{"formula": "hexagonal Ti₂Sn", "sg": "P6₃/mmc, No. 194", "xc": "r2SCAN + SOC", "remark": "The undoped crystal's own electrons and holes change the coefficient by 10 μV/K or more up to 10²¹ per cm³ at 300 K, up to 10²¹ at 600 K and up to 10²¹ at 900 K, and the second set's often at heavier doping and lower temperature too. Those values hang on the overlap, and on giving electrons and holes the same relaxation time. HSE06 gives these bands no gap", "undoped Seebeck coefficient α at 300 K (scattering rate ∝ DOS) [μV K⁻¹]": -9, "undoped Seebeck coefficient α at 600 K (scattering rate ∝ DOS) [μV K⁻¹]": -4, "undoped Seebeck coefficient α at 900 K (scattering rate ∝ DOS) [μV K⁻¹]": 2}
{"formula": "Ca2CuF8", "sg": "C2/m", "xc": "DFT-r2SCAN", "remark": "has imaginary modes", "phonon ω_min (imaginary modes negative) [1/cm]": -49}
{"formula": "trigonal Nb₃SBr₇", "sg": "P3m1, No. 156", "xc": "r2SCAN+rVV10", "remark": "without LO-TO splitting", "highest optical phonon frequency at Γ [1/cm]": 437}
{"formula": "C15 TaCo2", "sg": "Fd-3m", "case": "at 300 K", "xc": "DFT-r2SCAN", "ω at 50% κph accumulation [1/cm]": 150, "ω at 90% κph accumulation [1/cm]": 227}
{"formula": "Sr2GaSbS5", "sg": "Cmc21", "xc": "DFT-r2SCAN", "remark": "has imaginary modes", "phonon ω_min (imaginary modes negative) [1/cm]": -44, "frequency of the highest phonon mode [1/cm]": 384, "maximum ωLO(Γ) [1/cm]": 384}
{"formula": "CuPt-ordered InAs₀.₅P₀.₅", "sg": "R3m, No. 160", "xc": "HSE06 + SOC", "Seebeck coefficient S of the undoped material at 600 K [μV K⁻¹]": -472, "Seebeck coefficient S of the undoped material at 900 K [μV K⁻¹]": -306}
{"formula": "monoclinic Ag₂Al₂Te₃Se", "sg": "C2, No. 5", "case": "absolute temperature 300 K", "xc": "r2SCAN+rVV10", "lattice thermal conductivity (κl) along [100] [W/m·K]": 1.1, "lattice contribution to the b-axis thermal conductivity [W/m·K]": 1.1, "lattice thermal conductivity along the c axis [W/m·K]": 1.2}
{"formula": "SnSbBS4", "sg": "P21", "case": "electrons", "xc": "HSE06 + SOC", "S (600 K, doping 1e+18 cm⁻³) [μV K⁻¹]": -612, "S (600 K, doping 1e+19 cm⁻³) [μV K⁻¹]": -416, "S (600 K, doping 1e+20 cm⁻³) [μV K⁻¹]": -233, "S (600 K, doping 1e+21 cm⁻³) [μV K⁻¹]": -101}